{"formula": "reactant complex of the gas-phase insertion Mo((CH3)3CN)2Cl2 + SiCl2 → Mo((CH3)3CN)2(SiCl3)Cl", "case": "singlet", "xc": "ωB97X-D3(BJ)", "Mo–Cl distance (bond broken in the reaction) [Å]": 2.48, "bond order (Mayer) of the Mo–Cl bond broken on going from reactants to products": 0.58, "Mo–Si distance (bond formed in the reaction) [Å]": 3.60, "Mayer bond order of the Mo–Si bond formed in the reaction": 0.02, "Si–Cl distance (bond formed in the reaction) [Å]": 2.32, "Mayer bond order of the Si–Cl bond formed in the reaction": 0.65}
{"formula": "saddle point for the gas-phase MoH(O)2Cl + SiH4 → MoH2(O)2 + SiH3Cl ligand-exchange reaction", "case": "singlet path", "xc": "ωB97X-D3(BJ)", "Mo-Cl distance (breaking bond) [Å]": 2.42, "Mayer bond order for the Mo-Cl bond being cleaved": 0.59, "Si-H distance (breaking bond) [Å]": 1.72, "Mayer bond order for the Si-H bond being cleaved": 0.39, "interatomic distance R(Mo-H) of the incipient bond [Å]": 1.80, "Mo–H Mayer bond order (forming bond)": 0.54}